Li2Mn2CoO8 (C2/m), -2% biaxial strain in the (001) plane
functional: MACE-MPA-0 (machine-learned potential)
mean atomic volume: 10.3 Å³/atom

In4Te2SeS (P3m1)
functional: SevenNet-l3i5+D3(BJ) (machine-learned potential)
elastic modulus C44: 6.62 GPa
Poisson's ratio from the Hill-averaged bulk and shear moduli: 0.330

AlGaIn2Se6 (P-6m2)
functional: GGA-PBEsol
mean atomic volume: 24.3 Å³/atom

matlockite-type SrFCl
functional: GW (G0W0@LDA)
calculated energy gap: 8.94 eV